First-principles data

triclinic Cu2MoO4 (space group P-1, triclinic), temperature: 300 / Boltzmann equation in PET-MAD, on a structure that the potential relaxed and DFT didn't / mean lattice thermal conductivity at 300 K by the Boltzmann equation in a learned potential: 0.91 W/(m K) / lattice thermal conductivity in its best direction at 300 K by the Boltzmann equation in a learned potential: 1.25 W/(m K) / lattice thermal conductivity in its worst direction at 300 K by the Boltzmann equation in a learned potential: 0.56 W/(m K) / ratio of the best direction's lattice thermal conductivity to the worst's at 300 K by the Boltzmann equation in a learned potential: 2.24 / mean lattice thermal conductivity with one isotope of each element at 300 K by the Boltzmann equation in a learned potential: 0.91 W/(m K) / mean width of the phonons, as a share of their frequency, at 300 K by the Boltzmann equation in a learned potential: 6.70 %
trigonal HgBe4TeSe3 (space group P3m1, trigonal), temperature: 300 / Boltzmann equation in PET-MAD, on a structure that the potential relaxed and DFT didn't / mean lattice thermal conductivity at 300 K by the Boltzmann equation in a learned potential: 14.52 W/(m K) / lattice thermal conductivity in its best direction at 300 K by the Boltzmann equation in a learned potential: 19.84 W/(m K) / lattice thermal conductivity in its worst direction at 300 K by the Boltzmann equation in a learned potential: 3.89 W/(m K) / ratio of the best direction's lattice thermal conductivity to the worst's at 300 K by the Boltzmann equation in a learned potential: 5.10 / mean lattice thermal conductivity with one isotope of each element at 300 K by the Boltzmann equation in a learned potential: 17.49 W/(m K) / mean width of the phonons, as a share of their frequency, at 300 K by the Boltzmann equation in a learned potential: 0.51 %
hexagonal Pt3B2S6 (space group P6/m, hexagonal), temperature: 300 / Boltzmann equation in PET-MAD, on a structure that the potential relaxed and DFT didn't / mean lattice thermal conductivity at 300 K by the Boltzmann equation in a learned potential: 14.86 W/(m K) / lattice thermal conductivity in its best direction at 300 K by the Boltzmann equation in a learned potential: 39.99 W/(m K) / lattice thermal conductivity in its worst direction at 300 K by the Boltzmann equation in a learned potential: 2.29 W/(m K) / ratio of the best direction's lattice thermal conductivity to the worst's at 300 K by the Boltzmann equation in a learned potential: 17.46 / mean lattice thermal conductivity with one isotope of each element at 300 K by the Boltzmann equation in a learned potential: 14.99 W/(m K) / mean width of the phonons, as a share of their frequency, at 300 K by the Boltzmann equation in a learned potential: 0.75 %
Tl2TiW2Se6 (space group P-62m), temperature: 300 / Boltzmann equation in PET-MAD, on a structure that the potential relaxed and DFT didn't / mean lattice thermal conductivity at 300 K by the Boltzmann equation in a learned potential: 2.03 W/(m K) / lattice thermal conductivity in its best direction at 300 K by the Boltzmann equation in a learned potential: 2.88 W/(m K) / lattice thermal conductivity in its worst direction at 300 K by the Boltzmann equation in a learned potential: 0.31 W/(m K) / ratio of the best direction's lattice thermal conductivity to the worst's at 300 K by the Boltzmann equation in a learned potential: 9.24 / mean lattice thermal conductivity with one isotope of each element at 300 K by the Boltzmann equation in a learned potential: 2.12 W/(m K) / mean width of the phonons, as a share of their frequency, at 300 K by the Boltzmann equation in a learned potential: 2.01 %
triclinic Cs2SnTe3 (space group P-1, triclinic), temperature: 300 / Boltzmann equation in PET-MAD, on a structure that the potential relaxed and DFT didn't / mean lattice thermal conductivity at 300 K by the Boltzmann equation in a learned potential: 0.27 W/(m K) / lattice thermal conductivity in its best direction at 300 K by the Boltzmann equation in a learned potential: 0.34 W/(m K) / lattice thermal conductivity in its worst direction at 300 K by the Boltzmann equation in a learned potential: 0.15 W/(m K) / ratio of the best direction's lattice thermal conductivity to the worst's at 300 K by the Boltzmann equation in a learned potential: 2.24 / mean lattice thermal conductivity with one isotope of each element at 300 K by the Boltzmann equation in a learned potential: 0.27 W/(m K) / mean width of the phonons, as a share of their frequency, at 300 K by the Boltzmann equation in a learned potential: 7.19 %
orthorhombic Al3AsTe3 (space group Amm2, orthorhombic), temperature: 300 / Boltzmann equation in PET-MAD, on a structure that the potential relaxed and DFT didn't / mean lattice thermal conductivity at 300 K by the Boltzmann equation in a learned potential: 4.36 W/(m K) / lattice thermal conductivity in its best direction at 300 K by the Boltzmann equation in a learned potential: 7.48 W/(m K) / lattice thermal conductivity in its worst direction at 300 K by the Boltzmann equation in a learned potential: 2.34 W/(m K) / ratio of the best direction's lattice thermal conductivity to the worst's at 300 K by the Boltzmann equation in a learned potential: 3.20 / mean lattice thermal conductivity with one isotope of each element at 300 K by the Boltzmann equation in a learned potential: 4.46 W/(m K) / mean width of the phonons, as a share of their frequency, at 300 K by the Boltzmann equation in a learned potential: 1.00 %
tetragonal Mg4ZnBeN4 (space group P4/mmm, tetragonal), temperature: 300, grain: 20 / Boltzmann equation in PET-MAD, on a structure that the potential relaxed and DFT didn't / mean lattice thermal conductivity at 300 K by the Boltzmann equation in a learned potential: 34.45 W/(m K) / lattice thermal conductivity in its best direction at 300 K by the Boltzmann equation in a learned potential: 38.62 W/(m K) / lattice thermal conductivity in its worst direction at 300 K by the Boltzmann equation in a learned potential: 26.13 W/(m K) / ratio of the best direction's lattice thermal conductivity to the worst's at 300 K by the Boltzmann equation in a learned potential: 1.48 / mean lattice thermal conductivity with one isotope of each element at 300 K by the Boltzmann equation in a learned potential: 37.23 W/(m K) / mean width of the phonons, as a share of their frequency, at 300 K by the Boltzmann equation in a learned potential: 0.81 %
Mg3As2 (space group I41/acd), temperature: 300 / Boltzmann equation in PET-MAD, on a structure that the potential relaxed and DFT didn't / mean lattice thermal conductivity at 300 K by the Boltzmann equation in a learned potential: 3.02 W/(m K) / lattice thermal conductivity in its best direction at 300 K by the Boltzmann equation in a learned potential: 3.19 W/(m K) / lattice thermal conductivity in its worst direction at 300 K by the Boltzmann equation in a learned potential: 2.66 W/(m K) / ratio of the best direction's lattice thermal conductivity to the worst's at 300 K by the Boltzmann equation in a learned potential: 1.20 / mean lattice thermal conductivity with one isotope of each element at 300 K by the Boltzmann equation in a learned potential: 3.02 W/(m K) / mean width of the phonons, as a share of their frequency, at 300 K by the Boltzmann equation in a learned potential: 1.59 %
triclinic SrLa2ThB4O12 (space group P-1, triclinic), temperature: 300 / Boltzmann equation in PET-MAD, on a structure that the potential relaxed and DFT didn't / mean lattice thermal conductivity at 300 K by the Boltzmann equation in a learned potential: 0.91 W/(m K) / lattice thermal conductivity in its best direction at 300 K by the Boltzmann equation in a learned potential: 1.06 W/(m K) / lattice thermal conductivity in its worst direction at 300 K by the Boltzmann equation in a learned potential: 0.69 W/(m K) / ratio of the best direction's lattice thermal conductivity to the worst's at 300 K by the Boltzmann equation in a learned potential: 1.53 / mean lattice thermal conductivity with one isotope of each element at 300 K by the Boltzmann equation in a learned potential: 0.92 W/(m K) / mean width of the phonons, as a share of their frequency, at 300 K by the Boltzmann equation in a learned potential: 6.52 %
rhombohedral BeScTiBO6 (space group R3, rhombohedral), temperature: 300, grain: 20 / Boltzmann equation in PET-MAD, on a structure that the potential relaxed and DFT didn't / mean lattice thermal conductivity at 300 K by the Boltzmann equation in a learned potential: 9.99 W/(m K) / lattice thermal conductivity in its best direction at 300 K by the Boltzmann equation in a learned potential: 10.58 W/(m K) / lattice thermal conductivity in its worst direction at 300 K by the Boltzmann equation in a learned potential: 8.80 W/(m K) / ratio of the best direction's lattice thermal conductivity to the worst's at 300 K by the Boltzmann equation in a learned potential: 1.20 / mean lattice thermal conductivity with one isotope of each element at 300 K by the Boltzmann equation in a learned potential: 10.05 W/(m K) / mean width of the phonons, as a share of their frequency, at 300 K by the Boltzmann equation in a learned potential: 1.42 %
monoclinic ordered CsIn0.5Ga0.5Te2 (space group C2/c, monoclinic), temperature: 300 / Boltzmann equation in PET-MAD, on a structure that the potential relaxed and DFT didn't / mean lattice thermal conductivity at 300 K by the Boltzmann equation in a learned potential: 0.26 W/(m K) / lattice thermal conductivity in its best direction at 300 K by the Boltzmann equation in a learned potential: 0.30 W/(m K) / lattice thermal conductivity in its worst direction at 300 K by the Boltzmann equation in a learned potential: 0.19 W/(m K) / ratio of the best direction's lattice thermal conductivity to the worst's at 300 K by the Boltzmann equation in a learned potential: 1.64 / mean lattice thermal conductivity with one isotope of each element at 300 K by the Boltzmann equation in a learned potential: 0.26 W/(m K) / mean width of the phonons, as a share of their frequency, at 300 K by the Boltzmann equation in a learned potential: 5.29 %
trigonal CaSiTeO6 (space group P312, trigonal), temperature: 300 / Boltzmann equation in PET-MAD, on a structure that the potential relaxed and DFT didn't / mean lattice thermal conductivity at 300 K by the Boltzmann equation in a learned potential: 13.84 W/(m K) / lattice thermal conductivity in its best direction at 300 K by the Boltzmann equation in a learned potential: 17.43 W/(m K) / lattice thermal conductivity in its worst direction at 300 K by the Boltzmann equation in a learned potential: 6.66 W/(m K) / ratio of the best direction's lattice thermal conductivity to the worst's at 300 K by the Boltzmann equation in a learned potential: 2.62 / mean lattice thermal conductivity with one isotope of each element at 300 K by the Boltzmann equation in a learned potential: 14.16 W/(m K) / mean width of the phonons, as a share of their frequency, at 300 K by the Boltzmann equation in a learned potential: 0.84 %